Calculated properties

β-silicon nitride (P63/m, no. 176), carbon-vacancy pair (C_N–V_N), charge +1, spin 1/2, on the N site with 3 Si at a mean 1.74 Å and the N site with 3 Si at a mean 1.74 Å, about C1 symmetry, nucleus: N with 3 Si at 1.73 to 1.75 Å, 3.09 Å from the atom with the most spin
functional: HSE06 hybrid DFT
remark: this charge is never the stable one
site-projected net spin of p character (PAW sphere): 0.016 electrons